Simulation summary

compound, case, method, shortest bond length from Cu to the ligand's ring N [Å], longest bond length from Cu to the ligand's ring N [Å], d(Cu–OH) [Å], r_min(Cu–O_water) [Å], d_max(Cu–OH2) [Å]
[Cu(C3H4N2)2(OH)(H2O)2]⁺ in aqueous solution, "square pyramidal, doublet, ligand bound by 2 ring N, protonated at ring N ×2; ligand, in any protonation state: pyrazole", B3LYP-D4/C-PCM with no outer waters, 2.002, 2.015, 1.910, 2.085, 2.423